Computed values

tetragonal AgPt5Si (P4/mmm); r2SCAN meta-GGA; density ρ: 16.86 g cm⁻³; cohesive energy (E_coh): 5.45 eV atom⁻¹; D(E_F): 0.73 per eV per atom
rhombohedral GeO3Zn (R3m); r2SCAN meta-GGA; density ρ: 5.93 g cm⁻³; energy relative to competing phases: 210 meV atom⁻¹; cohesive energy (E_coh): 4.34 eV atom⁻¹
monoclinic Hf9Li2Mg4N14 (C2/m); r2SCAN+rVV10; density ρ: 9.51 g cm⁻³; energy relative to competing phases: 81 meV atom⁻¹; cohesive energy (E_coh): 6.44 eV atom⁻¹; D(E_F): 0.14 per eV per atom
cubic BaNa (Pm-3m); GGA-PBE; density ρ: 2.58 g cm⁻³; energy relative to competing phases: 32 meV atom⁻¹; cohesive energy (E_coh): 1.47 eV atom⁻¹; D(E_F): 1.40 per eV per atom
NaCuCO3 (P21/m); r2SCAN meta-GGA; density ρ: 3.55 g cm⁻³; energy relative to competing phases: 18 meV atom⁻¹; cohesive energy (E_coh): 4.95 eV atom⁻¹
BiO(IO3) (Pca21); r2SCAN meta-GGA; density ρ: 7.34 g cm⁻³; energy relative to competing phases: -36 meV atom⁻¹; cohesive energy (E_coh): 3.27 eV atom⁻¹
tetragonal ClInK (P4/nmm); r2SCAN+rVV10; density ρ: 3.35 g cm⁻³; energy relative to competing phases: 233 meV atom⁻¹; cohesive energy (E_coh): 2.92 eV atom⁻¹; D(E_F): 0.26 per eV per atom
tetragonal AsCsMn (P4/nmm); r2SCAN+rVV10; density ρ: 5.16 g cm⁻³; energy relative to competing phases: -134 meV atom⁻¹; cohesive energy (E_coh): 3.11 eV atom⁻¹
BeP2N4 (R-3); optB86b-vdW; density ρ: 3.22 g cm⁻³; energy relative to competing phases: -119 meV atom⁻¹
monoclinic NaP2S6Sb (P21); r2SCAN meta-GGA; density ρ: 2.79 g cm⁻³; energy relative to competing phases: 5 meV atom⁻¹; cohesive energy (E_coh): 3.33 eV atom⁻¹
rhombohedral Ag3AsBr6 (R-3); r2SCAN meta-GGA; density ρ: 5.35 g cm⁻³; energy relative to competing phases: 38 meV atom⁻¹; cohesive energy (E_coh): 2.38 eV atom⁻¹
InBF4 (F-43m); r2SCAN+rVV10; density ρ: 3.22 g cm⁻³; cohesive energy (E_coh): 4.73 eV atom⁻¹
GaGeP (P3m1); r2SCAN meta-GGA; density ρ: 4.53 g cm⁻³; cohesive energy (E_coh): 3.68 eV atom⁻¹
δ-AlHO2 (Pmn21); r2SCAN meta-GGA; density ρ: 3.54 g cm⁻³; energy relative to competing phases: 26 meV atom⁻¹; cohesive energy (E_coh): 5.37 eV atom⁻¹; vs experimental value: density 3.533 g/cm³ (δ)
cubic AgSr (Pm-3m); GGA-PBE; density ρ: 5.32 g cm⁻³; energy relative to competing phases: 53 meV atom⁻¹; cohesive energy (E_coh): 2.34 eV atom⁻¹; D(E_F): 0.90 per eV per atom; vs experimental value: AgSr (orthorhombic, Pnma): density 5.13 g/cm³ (X-ray diffraction)
tetragonal Al2B2Ru4Si (P4/mmm); r2SCAN meta-GGA; density ρ: 8.18 g cm⁻³; cohesive energy (E_coh): 6.04 eV atom⁻¹; D(E_F): 0.212 per eV per atom
cubic InLuZn2 (Fm-3m); r2SCAN meta-GGA; density ρ: 9.15 g cm⁻³; energy relative to competing phases: 152 meV atom⁻¹; cohesive energy (E_coh): 2.67 eV atom⁻¹; D(E_F): 0.19 per eV per atom
orthorhombic CsPd2RbTe4 (C2221); r2SCAN+rVV10; density ρ: 5.57 g cm⁻³; energy relative to competing phases: 44 meV atom⁻¹; cohesive energy (E_coh): 3.27 eV atom⁻¹
KSbSe2 (R-3m); r2SCAN meta-GGA; density ρ: 4.51 g cm⁻³; energy relative to competing phases: 44 meV atom⁻¹; cohesive energy (E_coh): 2.89 eV atom⁻¹
CsNbWO6 (Ima2); r2SCAN meta-GGA; density ρ: 5.94 g cm⁻³; energy relative to competing phases: -33 meV atom⁻¹; cohesive energy (E_coh): 6.20 eV atom⁻¹
hexagonal MgPtSn (P-62m); r2SCAN meta-GGA; density ρ: 9.78 g cm⁻³; energy relative to competing phases: 86 meV atom⁻¹; cohesive energy (E_coh): 4.20 eV atom⁻¹; D(E_F): 0.32 per eV per atom
vasilite (Pd16S7); r2SCAN meta-GGA; density ρ: 8.72 g cm⁻³; energy relative to competing phases: 152 meV atom⁻¹; cohesive energy (E_coh): 3.92 eV atom⁻¹; D(E_F): 0.59 per eV per atom
rhombohedral B4H2Sc2Ti (R-3m); r2SCAN meta-GGA; density ρ: 3.73 g cm⁻³; energy relative to competing phases: 65 meV atom⁻¹; cohesive energy (E_coh): 5.54 eV atom⁻¹; D(E_F): 0.34 per eV per atom
cubic CCa3Cl (Pm-3m); r2SCAN meta-GGA; density ρ: 2.14 g cm⁻³; D(E_F): 0.48 per eV per atom
triclinic F8LiN2NaW2 (P1); r2SCAN meta-GGA; density ρ: 4.82 g cm⁻³; energy relative to competing phases: 16 meV atom⁻¹; cohesive energy (E_coh): 4.94 eV atom⁻¹
rhombohedral SbSe2Tl (R-3m); r2SCAN meta-GGA; density ρ: 6.97 g cm⁻³; cohesive energy (E_coh): 2.81 eV atom⁻¹
Tm3ScNi8Sn4 (Pmm2); r2SCAN meta-GGA; density ρ: 9.33 g cm⁻³; energy relative to competing phases: 10 meV atom⁻¹; D(E_F): 0.54 per eV per atom
hexagonal Cu2Si4Y3 (P-62m); r2SCAN meta-GGA; density ρ: 4.99 g cm⁻³; energy relative to competing phases: 8 meV atom⁻¹; cohesive energy (E_coh): 5.10 eV atom⁻¹; D(E_F): 0.42 per eV per atom
YAgSn2 (P4/mmm); r2SCAN meta-GGA; density ρ: 7.68 g cm⁻³; energy relative to competing phases: 65 meV atom⁻¹; cohesive energy (E_coh): 3.81 eV atom⁻¹; D(E_F): 0.41 per eV per atom
rhombohedral H3LiO2Sc2 (R3m); r2SCAN meta-GGA; density ρ: 2.96 g cm⁻³; energy relative to competing phases: 109 meV atom⁻¹
LaNiSiH (P-6m2); r2SCAN meta-GGA; density ρ: 6.14 g cm⁻³; energy relative to competing phases: 183 meV atom⁻¹; cohesive energy (E_coh): 4.49 eV atom⁻¹; D(E_F): 0.61 per eV per atom
α-AlH3; r2SCAN meta-GGA; density ρ: 1.49 g cm⁻³; cohesive energy (E_coh): 2.72 eV atom⁻¹; vs experimental value: density 1.42 g/cm³, cohesive energy 2.67 eV per atom